AlN(10-10) surface with every topmost Al capped by one OH and every topmost N by one H, surface O atom (bonded to Al, and to Mo of the adsorbate; level with the adsorbate-free surface's top heavy atom) beside the adsorbed product of the step O-H* + MoO2Cl2 → O-MoO2Cl* + HCl, surface concentration Γ = 1.08 nm⁻² by r²SCAN+rVV10 (remark: the surface is metastable, as it has a lower form; the product may have lower forms) => d_O-Al 1.74 Å, interatomic distance of the O-Mo bond (substrate to adsorbate) 1.85 Å